DFT results

When LaPt3 (space group I41/amd, tetragonal) is calculated with DFT-r2SCAN, the formation energy is -1.03 eV/atom.